Computed values

pristine GaN(10$\bar{1}$0) surface, reaction WF6 → WF5* + F* (dissociative adsorption), in-plane supercell area 0.99 nm²; r²SCAN+rVV10 (remark: the saddle covers only a later part of the step); Bader charge of the reacting Ga atom at the transition state: 1.78 e; Bader charge of the reacting N atom at the transition state: -1.55 e; Bader charge of the reacting W atom at the transition state: 3.29 e; Bader charge of the reacting F atom at the transition state: -0.74 e
pristine GaAs(110) surface, reaction TiCl4 → TiCl3* + Cl* (dissociative adsorption), in-plane supercell area 1.35 nm²; r²SCAN+rVV10; Bader charge of the reacting Ga atom at the transition state: 0.93 e; Bader charge of the reacting As atom at the transition state: -0.86 e; Bader charge of the reacting Ti atom at the transition state: 1.91 e; Bader charge of the reacting Cl atom at the transition state: -0.63 e